Compound & Symmetry & System & Functional & Calculated Eg^dir [eV] \\
\hline
TaSbO5 & I4mm & pressurized to 5 GPa & GLLB-SC & 4.740 \\
SnGe3Se4 & Pm & - & LDA & 0.733 \\